formula; space group; functional; result
HfVO4; C2/m, monoclinic; r2SCAN+U, with HSE06's ε∞; "ω_max(Γ) with LO–TO splitting 1029 cm-1; highest principal index of refraction 2.10"
V2SiO4; Fd-3m, cubic; r2SCAN+U, with HSE06's ε∞; "ω_max(Γ) with LO–TO splitting 946 cm-1; spectral width with ε′ < 0 between 770 and 1250 cm⁻¹ 111.4 cm-1"